[HSE06] Zn2Ni3Fe3C2 (Fmmm) (remark: doubtful: the run may have ended in a false, metastable or unconverged electronic or spin state): energy of mixing from Fe3ZnC and Ni3ZnC in the Pm-3m structure = -54.28 meV/atom